First-principles data

crystal & symmetry & case & functional & remark & result \\
\hline
Hf4NbC2N3 & #107 & neutral interstitial hydrogen atom (H_{i}), 50-atom cell, from the pure elements & MS-B86bl & doubtful: it includes the strain energy of another functional's geometry & energy of formation 1.52 eV \\
MgCd2HgTe4 & #6 & sulfur dopant on a tellurium site (S_{Te}) (next to 1 Cd, 2 Hg and 1 Mg), 1 in 16 & HSE06 & doubtful: it includes the strain energy of another functional's geometry & ΔE_sub -0.06 eV \\